| Crystal | Symmetry | Case | Method | Calculated Eg (direct) [eV] |
|---|---|---|---|---|
| InGa3Al2N6 | Cm, monoclinic | (001)-plane biaxial strain: +1.5%, cell clamped out of plane | HSE06@PBE | 2.664 |